Calculated properties

reaction Ru(CH2CHCH2)2(cod)* + H* → Ru(CH2CHCH2)(cod)* + CH3CHCH2* on Ru(0001) precovered with 10.1 H per nm², 1.59 nm² cell, cod: 1,5-cyclooctadiene / RPBE//rev-vdW-DF2 (remark: the search may have missed a lower arrangement of the layer; only an estimate, as no saddle converged; the clean surface's cell may differ in width) / difference in gas-referenced transition-state energy between the covered and clean surfaces (covered − clean) 0.30 eV